Relaxed structures from a DFT study of Mg on C's site next to Sn on C's site in C (Fd-3m)

They can include metastable forms, forms that only their symmetry keeps from distorting, and reference structures, such as a clean host or a free molecule. Many lattices were held, and may come from another functional. Learned potentials proposed many of the starting structures, and made any amorphous part.

A supercell with the defect (214 C, 1 Mg and 1 Sn atoms, charge +2, net moment 2 μB), relaxed in HSE06:
216
Lattice="0 0 10.6793 0 -10.6793 0 10.6793 0 0" pbc="T T T"
C 2.225 -4.888 0.446
C 0.434 -3.11 0.434
C 3.998 -3.115 0.446
C 2.221 -1.324 0.434
C 4.005 -10.233 0.453
C 7.511 -10.236 0.526
C 2.27 -8.415 0.46
C 5.763 -8.449 0.473
C 9.346 -8.401 0.527
C 0.454 -6.663 0.453
C 4.01 -6.661 0.454
C 7.559 -6.653 0.473
C 5.771 -4.9 0.454
C 9.343 -4.895 0.453
C 7.526 -3.16 0.46
C 5.773 -1.344 0.453
C 0.576 -10.066 0.575
C 9.176 -1.466 0.574
C 3.128 -9.335 1.346
C 1.347 -7.546 1.347
C 3.115 -5.775 1.339
C 10.236 -5.776 1.343
C 1.331 -3.996 1.331
C 4.885 -4.005 1.339
C 8.445 -4.018 1.346
C 3.106 -2.221 1.331
C 6.656 -2.237 1.347
C 10.213 -2.235 1.344
C 1.345 -0.424 1.344
C 4.886 -0.447 1.343
C 6.633 -9.341 1.385
C 10.253 -9.287 1.401
C 4.886 -7.556 1.351
C 8.45 -7.523 1.385
C 6.666 -5.776 1.351
C 8.397 -0.464 1.401
C 2.244 -10.225 2.244
C 4.008 -8.448 2.238
C 7.557 -8.447 2.25
C 2.232 -6.661 2.231
C 5.782 -6.672 2.237
C 0.447 -4.888 2.225
C 4.002 -4.891 2.228
C 7.558 -4.898 2.238
C 2.22 -3.109 2.219
C 5.771 -3.122 2.232
C 9.335 -3.134 2.244
C 0.434 -1.324 2.22
C 3.998 -1.336 2.225
C 5.761 -10.236 2.252
C 9.344 -10.233 2.25
C 0.461 -8.416 2.27
C 9.346 -6.651 2.252
C 7.526 -1.351 2.27
C 1.347 -9.335 3.127
C 4.887 -9.343 3.129
C 8.451 -9.341 3.129
C 3.119 -7.558 3.118
C 6.67 -7.56 3.13
C 10.24 -7.542 3.137
C 1.339 -5.775 3.114
C 4.893 -5.782 3.12
C 8.453 -5.777 3.129
C 3.112 -4.002 3.112
C 6.668 -4.009 3.118
C 10.233 -4.009 3.118
C 1.331 -2.221 3.105
C 4.885 -2.229 3.115
C 8.445 -2.237 3.128
C 6.652 -0.45 3.137
C 3.119 -0.444 3.118
C 10.234 -0.445 3.12
C 0.454 -10.233 4.004
C 4.006 -10.235 4.005
C 7.559 -10.239 4.011
C 5.783 -8.455 4.012
C 2.239 -8.448 4.007
C 9.349 -8.449 4.011
C 0.454 -6.661 4.009
C 4.009 -6.673 4.008
C 7.565 -6.673 4.012
C 2.228 -4.892 4.001
C 5.783 -4.899 4.008
C 9.345 -4.896 4.005
C 0.447 -3.115 3.997
C 4.002 -3.118 4.001
C 7.558 -3.129 4.007
C 2.225 -1.336 3.997
C 5.771 -1.344 4.009
C 9.344 -1.344 4.004
C 3.129 -9.343 4.886
C 6.67 -9.349 4.893
C 10.248 -9.343 4.886
C 1.352 -7.556 4.886
C 4.899 -7.565 4.898
C 8.459 -7.56 4.893
C 3.12 -5.782 4.892
C 6.675 -5.789 4.898
C 10.241 -5.776 4.886
C 1.339 -4.005 4.885
C 4.893 -4.01 4.892
C 8.453 -4.019 4.886
C 3.115 -2.229 4.885
C 6.666 -2.242 4.886
C 10.236 -2.234 4.886
C 4.886 -0.452 4.886
C 8.453 -0.458 4.886
C 1.344 -0.447 4.886
C 2.253 -10.236 5.761
C 5.768 -10.244 5.768
C 9.359 -10.249 5.763
C 4.013 -8.455 5.782
C 7.564 -8.454 5.775
C 0.473 -8.449 5.762
C 2.237 -6.672 5.782
C 5.789 -6.679 5.788
C 9.354 -6.658 5.768
C 0.454 -4.899 5.771
C 4.009 -4.899 5.782
C 7.565 -4.902 5.782
C 2.232 -3.122 5.771
C 5.782 -3.127 5.782
C 9.346 -3.142 5.761
C 7.559 -1.363 5.762
C 0.454 -1.344 5.772
C 4.01 -1.344 5.771
C 8.466 -9.356 6.609
C 1.386 -9.34 6.633
C 10.28 -7.519 6.629
C 8.45 -2.275 6.632
C 6.629 -0.491 6.629
C 4.894 -9.349 6.67
C 3.131 -7.56 6.67
C 6.681 -7.571 6.68
C 1.352 -5.776 6.665
C 4.899 -5.789 6.674
C 8.459 -5.784 6.67
C 3.119 -4.009 6.668
C 6.67 -4.021 6.67
C 10.24 -4.027 6.652
C 1.347 -2.237 6.656
C 4.886 -2.242 6.665
C 3.138 -0.45 6.652
C 10.245 -0.455 6.66
C 7.487 -10.333 7.486
C 0.527 -10.235 7.51
C 9.443 -8.377 7.486
C 0.46 -3.16 7.526
C 2.27 -1.35 7.526
C 9.345 -1.417 7.51
C 4.012 -10.239 7.559
C 5.775 -8.454 7.563
C 2.251 -8.447 7.556
C 0.473 -6.653 7.558
C 4.012 -6.673 7.564
C 7.564 -6.665 7.563
C 2.239 -4.898 7.557
C 5.783 -4.902 7.564
C 9.349 -4.901 7.559
C 4.008 -3.129 7.558
C 7.557 -3.141 7.556
C 5.763 -1.363 7.559
C 10.476 -9.255 8.365
C 1.386 -7.523 8.45
C 1.347 -4.018 8.444
C 6.633 -2.275 8.45
C 10.252 -2.292 8.397
C 3.128 -2.236 8.444
C 8.365 -0.686 8.365
C 1.402 -0.463 8.397
C 6.609 -9.356 8.466
C 3.13 -9.341 8.451
C 4.894 -7.56 8.459
C 8.466 -7.499 8.466
C 3.129 -5.777 8.452
C 6.67 -5.784 8.459
C 10.248 -5.776 8.452
C 4.887 -4.019 8.452
C 8.451 -4.02 8.451
C 4.886 -0.458 8.453
Mg 8.642 -9.532 8.642
C 0.575 -1.465 9.176
C 2.251 -10.233 9.343
C 0.527 -8.4 9.345
C 4.011 -8.449 9.349
C 2.252 -6.651 9.346
C 0.454 -4.894 9.343
C 4.006 -4.896 9.345
C 7.559 -4.901 9.349
C 2.244 -3.134 9.335
C 5.761 -3.142 9.346
C 9.343 -3.141 9.343
C 7.511 -1.417 9.345
C 4.005 -1.344 9.343
C 5.763 -10.249 9.358
C 7.486 -8.376 9.443
C 5.768 -6.658 9.354
C 9.359 -6.653 9.358
Sn 9.943 -0.153 9.942
C 4.886 -9.343 10.247
C 10.245 -7.55 10.244
C 3.138 -7.542 10.239
C 1.344 -5.776 10.236
C 4.886 -5.776 10.241
C 8.453 -5.776 10.247
C 3.119 -4.009 10.233
C 6.652 -4.027 10.239
C 10.234 -4.011 10.234
C 1.345 -2.235 10.213
C 4.886 -2.234 10.236
C 6.66 -0.456 10.245
C 3.121 -0.445 10.234
C 1.402 -9.287 10.252
C 6.63 -7.52 10.28
C 8.397 -2.292 10.252
C 8.366 -9.256 10.476
